Relaxed structures from a DFT study of these cases:
- the reaction La(CH3COO)* + CH3COOH(g) → La(CH3COO)2* + H* (on O) at a top La atom (originally bonded to 6 O) on bare hexagonal La2O3(0001)
- a top La atom (originally bonded to 6 O) carrying 1 CH3COO (the surface has 1 H on its O atoms) on bare hexagonal La2O3(0001)
- a top La atom (originally bonded to 6 O) carrying 2 CH3COO (the surface has 2 H on its O atoms) on bare hexagonal La2O3(0001)

They can include metastable forms and reference structures, such as a clean host or a free molecule. Learned potentials proposed many of the starting structures, and made any amorphous part.

A slab (C4H8La36O58), relaxed in r2SCAN+rVV10 with the first 45 atoms held:
106
Lattice="11.7859 0 0 -5.893 10.2069 0 0 0 30" pbc="T T F"
O 1.963 1.134 6
O 5.891 1.134 6
O 9.82 1.134 6
O -0.001 4.536 6
O 3.927 4.536 6
O 7.856 4.536 6
O -1.966 7.938 6
O 1.963 7.938 6
O 5.891 7.938 6
La -0.001 2.267 6.603
La 3.928 2.267 6.603
La 7.856 2.267 6.603
La -1.965 5.67 6.603
La 1.963 5.67 6.603
La 5.892 5.67 6.603
La -3.93 9.072 6.603
La -0.001 9.072 6.603
La 3.928 9.072 6.603
O 3.926 0 8.106
O 7.855 0 8.106
O 11.784 0 8.106
O 1.962 3.402 8.106
O 5.891 3.402 8.106
O 9.819 3.402 8.106
O -0.002 6.805 8.106
O 3.926 6.805 8.106
O 7.855 6.805 8.106
La 1.96 1.131 9.585
La 5.888 1.131 9.585
La 9.817 1.131 9.585
La -0.005 4.533 9.585
La 3.924 4.533 9.585
La 7.853 4.533 9.585
La -1.969 7.936 9.585
La 1.96 7.936 9.585
La 5.888 7.936 9.585
O -0.004 2.265 10.241
O 3.924 2.265 10.241
O 7.853 2.265 10.241
O -1.968 5.668 10.241
O 1.96 5.668 10.241
O 5.889 5.668 10.241
O -3.933 9.07 10.241
O -0.004 9.07 10.241
O 3.924 9.07 10.241
O 1.965 1.141 11.963
O 5.864 1.127 12.044
O 9.833 1.097 12.006
O -0.021 4.519 11.971
O 3.93 4.475 12.004
O 7.879 4.583 12.05
O -1.951 7.933 12.098
O 5.853 7.963 12.13
O 1.963 7.979 12.161
La 3.905 2.235 12.697
La 0.009 2.263 12.685
La 7.856 2.288 12.678
La 1.962 5.628 12.706
La 5.85 5.643 12.673
La -1.92 5.658 12.685
La -3.919 9.121 12.688
La -0.024 9.109 12.742
La 3.916 9.106 12.745
O 3.655 0.117 14.141
O 0.103 0.245 14.246
O 6.018 3.396 14.245
O 0.08 6.402 14.228
O 3.895 6.481 14.157
O 7.825 6.792 14.24
O 7.975 0.514 14.264
O 1.831 3.35 14.257
O 9.885 3.282 14.307
O 0.043 9.035 15.143
La 9.787 1.064 15.648
La 7.838 4.638 15.618
La 5.977 7.867 15.594
La 2.054 1.071 15.712
La 3.956 4.538 15.732
La -1.971 7.934 15.746
O 3.954 8.934 15.716
La 5.921 1.071 15.79
La 0.003 4.587 15.753
La 1.9 7.793 15.767
O 3.987 2.263 16.231
O -2.015 5.661 16.275
O -3.959 9.023 16.32
O 5.915 5.693 16.374
O 1.999 5.599 16.456
O 7.816 2.471 16.728
O 0.031 2.236 16.788
O 1.869 9.869 17.41
H 8.091 2.194 17.611
O -1.153 9.731 17.605
H -0.169 2.074 17.717
O -0.189 7.725 17.697
O 9.572 0.68 18.209
C -0.532 8.817 18.236
C 2.881 9.917 18.186
H 2.445 7.924 18.933
H 4.174 8.389 18.916
C 3.154 8.738 19.089
C -0.269 9.041 19.701
H 0.246 9.993 19.836
H 0.308 8.229 20.133
H 3.102 9.061 20.131
H -1.229 9.122 20.215

A slab (C4H8La36O58), relaxed in r2SCAN+rVV10 with the first 45 atoms held:
106
Lattice="11.7859 0 0 -5.893 10.2069 0 0 0 30" pbc="T T F"
O 1.963 1.134 6
O 5.891 1.134 6
O 9.82 1.134 6
O -0.001 4.536 6
O 3.927 4.536 6
O 7.856 4.536 6
O -1.966 7.938 6
O 1.963 7.938 6
O 5.891 7.938 6
La -0.001 2.267 6.603
La 3.928 2.267 6.603
La 7.856 2.267 6.603
La -1.965 5.67 6.603
La 1.963 5.67 6.603
La 5.892 5.67 6.603
La -3.93 9.072 6.603
La -0.001 9.072 6.603
La 3.928 9.072 6.603
O 3.926 0 8.106
O 7.855 0 8.106
O 11.784 0 8.106
O 1.962 3.402 8.106
O 5.891 3.402 8.106
O 9.819 3.402 8.106
O -0.002 6.805 8.106
O 3.926 6.805 8.106
O 7.855 6.805 8.106
La 1.96 1.131 9.585
La 5.888 1.131 9.585
La 9.817 1.131 9.585
La -0.005 4.533 9.585
La 3.924 4.533 9.585
La 7.853 4.533 9.585
La -1.969 7.936 9.585
La 1.96 7.936 9.585
La 5.888 7.936 9.585
O -0.004 2.265 10.241
O 3.924 2.265 10.241
O 7.853 2.265 10.241
O -1.968 5.668 10.241
O 1.96 5.668 10.241
O 5.889 5.668 10.241
O -3.933 9.07 10.241
O -0.004 9.07 10.241
O 3.924 9.07 10.241
O 1.946 1.116 11.939
O 9.828 1.166 11.985
O -0.004 4.519 12.013
O 5.936 7.938 11.981
O -1.98 7.953 12.02
O 5.927 1.083 12.13
O 7.818 4.499 12.098
O 3.912 4.585 12.137
O 1.932 7.937 12.188
La 3.88 2.247 12.703
La 7.881 2.231 12.662
La 0.034 2.259 12.691
La -1.971 5.667 12.666
La 1.894 5.65 12.744
La 5.883 5.722 12.714
La -3.919 9.101 12.673
La 3.982 9.096 12.702
La -0.065 9.026 12.785
O 3.677 0.152 14.101
O -0.364 6.625 14.123
O 1.91 3.051 14.207
O -3.927 6.846 14.239
O -0.01 0.105 14.33
O 8.319 0.051 14.322
O -1.791 3.304 14.333
O 5.876 3.321 14.26
O 4.282 7.229 14.307
O 2.036 5.746 15.166
O 0.031 9.16 15.414
La 5.931 1.255 15.64
La 2.077 1.089 15.704
La 9.842 1.231 15.692
La 7.858 4.504 15.656
La -1.935 7.825 15.691
La 2.091 8.003 15.684
La 3.936 4.505 15.823
La 0.006 4.708 15.761
La 6.034 7.871 15.779
O 5.954 5.606 16.309
O 4.007 2.231 16.415
O 7.889 2.279 16.354
O -2.051 5.587 16.353
O -3.803 9.038 16.392
O 0.035 2.31 16.784
O 4.079 9.154 16.803
O 0.218 7.058 17.315
H 0.327 2.556 17.67
O 1.841 4.397 17.675
O 3.226 6.139 17.74
H 3.815 9.026 17.722
C 0.409 8.023 18.136
O 1.422 8.754 18.09
C 2.343 5.408 18.269
H -1.403 8.999 18.679
C -0.682 8.309 19.137
H -1.219 7.399 19.402
C 1.908 5.689 19.683
H 0.856 5.444 19.816
H 2.108 6.725 19.95
H -0.281 8.804 20.019
H 2.487 5.044 20.348

A slab (C4H8La36O58), relaxed in r2SCAN+rVV10 with the first 45 atoms held:
106
Lattice="11.7859 0 0 -5.893 10.2069 0 0 0 30" pbc="T T F"
O 1.963 1.134 6
O 5.891 1.134 6
O 9.82 1.134 6
O -0.001 4.536 6
O 3.927 4.536 6
O 7.856 4.536 6
O -1.966 7.938 6
O 1.963 7.938 6
O 5.891 7.938 6
La -0.001 2.267 6.603
La 3.928 2.267 6.603
La 7.856 2.267 6.603
La -1.965 5.67 6.603
La 1.963 5.67 6.603
La 5.892 5.67 6.603
La -3.93 9.072 6.603
La -0.001 9.072 6.603
La 3.928 9.072 6.603
O 3.926 0 8.106
O 7.855 0 8.106
O 11.784 0 8.106
O 1.962 3.402 8.106
O 5.891 3.402 8.106
O 9.819 3.402 8.106
O -0.002 6.805 8.106
O 3.926 6.805 8.106
O 7.855 6.805 8.106
La 1.96 1.131 9.585
La 5.888 1.131 9.585
La 9.817 1.131 9.585
La -0.005 4.533 9.585
La 3.924 4.533 9.585
La 7.853 4.533 9.585
La -1.969 7.936 9.585
La 1.96 7.936 9.585
La 5.888 7.936 9.585
O -0.004 2.265 10.241
O 3.924 2.265 10.241
O 7.853 2.265 10.241
O -1.968 5.668 10.241
O 1.96 5.668 10.241
O 5.889 5.668 10.241
O -3.933 9.07 10.241
O -0.004 9.07 10.241
O 3.924 9.07 10.241
O 1.945 1.117 11.939
O 9.827 1.167 11.986
O -0.004 4.519 12.012
O 5.936 7.938 11.98
O -1.98 7.952 12.021
O 5.926 1.082 12.13
O 7.817 4.498 12.098
O 3.912 4.585 12.138
O 1.932 7.937 12.191
La 3.88 2.247 12.703
La 7.88 2.231 12.662
La 0.034 2.259 12.691
La 1.894 5.649 12.744
La -1.971 5.666 12.666
La 5.883 5.722 12.713
La -3.919 9.102 12.674
La 3.983 9.097 12.702
La -0.065 9.026 12.785
O 3.675 0.151 14.101
O -0.363 6.621 14.124
O 1.912 3.051 14.207
O -3.926 6.844 14.24
O -0.01 0.106 14.329
O 8.32 0.053 14.324
O -1.787 3.306 14.334
O 5.877 3.317 14.26
O 4.283 7.232 14.307
O 2.038 5.746 15.166
O 0.03 9.159 15.409
La 5.933 1.255 15.642
La 2.076 1.089 15.704
La 9.844 1.232 15.692
La 7.859 4.505 15.657
La -1.935 7.824 15.689
La 2.092 8.002 15.681
La 3.936 4.504 15.827
La 0.006 4.71 15.763
La 6.033 7.87 15.781
O 5.954 5.605 16.309
O 4.007 2.231 16.417
O 7.889 2.28 16.354
O -2.051 5.588 16.358
O -3.804 9.038 16.391
O 0.038 2.312 16.787
O 4.079 9.155 16.801
O 0.217 7.063 17.315
H 0.33 2.555 17.673
O 1.845 4.404 17.677
O 3.227 6.149 17.739
H 3.814 9.025 17.72
C 0.405 8.034 18.129
O 1.421 8.763 18.082
C 2.344 5.418 18.269
H -1.399 9.037 18.645
C -0.693 8.338 19.116
H -1.244 7.437 19.381
C 1.907 5.704 19.681
H 0.855 5.457 19.813
H 2.103 6.741 19.945
H -0.296 8.833 20
H 2.487 5.063 20.35

A slab (C4H8La36O58), relaxed in r2SCAN+rVV10 with the first 45 atoms held:
106
Lattice="11.7859 0 0 -5.893 10.2069 0 0 0 30" pbc="T T F"
O 1.963 1.134 6
O 5.891 1.134 6
O 9.82 1.134 6
O -0.001 4.536 6
O 3.927 4.536 6
O 7.856 4.536 6
O -1.966 7.938 6
O 1.963 7.938 6
O 5.891 7.938 6
La -0.001 2.267 6.603
La 3.928 2.267 6.603
La 7.856 2.267 6.603
La -1.965 5.67 6.603
La 1.963 5.67 6.603
La 5.892 5.67 6.603
La -3.93 9.072 6.603
La -0.001 9.072 6.603
La 3.928 9.072 6.603
O 3.926 0 8.106
O 7.855 0 8.106
O 11.784 0 8.106
O 1.962 3.402 8.106
O 5.891 3.402 8.106
O 9.819 3.402 8.106
O -0.002 6.805 8.106
O 3.926 6.805 8.106
O 7.855 6.805 8.106
La 1.96 1.131 9.585
La 5.888 1.131 9.585
La 9.817 1.131 9.585
La -0.005 4.533 9.585
La 3.924 4.533 9.585
La 7.853 4.533 9.585
La -1.969 7.936 9.585
La 1.96 7.936 9.585
La 5.888 7.936 9.585
O -0.004 2.265 10.241
O 3.924 2.265 10.241
O 7.853 2.265 10.241
O -1.968 5.668 10.241
O 1.96 5.668 10.241
O 5.889 5.668 10.241
O -3.933 9.07 10.241
O -0.004 9.07 10.241
O 3.924 9.07 10.241
O 1.964 1.136 11.961
O 9.829 1.109 12.034
O -0.033 4.519 11.975
O 3.938 4.464 11.974
O 5.871 1.141 12.064
O 7.885 4.604 12.068
O -1.96 7.931 12.108
O 5.869 7.954 12.126
O 1.951 7.974 12.208
La 3.889 2.241 12.682
La 0.012 2.266 12.697
La 7.87 2.319 12.687
La 1.97 5.599 12.706
La 5.84 5.648 12.699
La -1.912 5.659 12.696
La -3.924 9.122 12.707
La -0.044 9.113 12.736
La 3.935 9.092 12.74
O 3.687 0.141 14.146
O 1.819 3.345 14.24
O 3.871 6.307 14.156
O 0.19 0.28 14.29
O -1.868 3.305 14.347
O 6.037 3.449 14.309
O 0.08 6.41 14.254
O 7.784 6.823 14.332
O 7.923 0.701 14.384
O 0.086 9.06 15.142
O 3.915 8.88 15.19
La 9.806 1.017 15.669
La 2.051 1.104 15.717
La 5.899 1.143 15.711
La 7.831 4.673 15.684
La 1.904 7.748 15.68
La 6.016 7.949 15.74
La -0.014 4.575 15.764
La 3.968 4.566 15.785
La -1.917 7.96 15.807
O 3.972 2.292 16.247
O -2.009 5.691 16.33
O -3.863 9.06 16.373
O 1.983 5.594 16.471
O 5.937 5.749 16.479
O 0.014 2.267 16.827
O 7.856 2.397 16.829
O 2.616 9.669 17.535
O -0.028 7.784 17.69
O 4.834 9.679 17.728
O -0.877 9.843 17.666
H -0.04 2.012 17.755
H 7.888 2.288 17.785
C 3.701 9.189 17.994
C -0.25 8.903 18.243
H 4.49 7.303 18.692
H 2.701 7.404 18.726
C 3.632 7.955 18.868
C 0.209 9.129 19.659
H 0.91 9.964 19.673
H 3.68 8.275 19.913
H 0.686 8.241 20.066
H -0.649 9.409 20.271
